At the DFT-LDA level, Hf3Al2B4 in R32 (-0.8% uniaxial strain along [1-100]) shows a cell volume per atom of 11.9 Å³ per atom.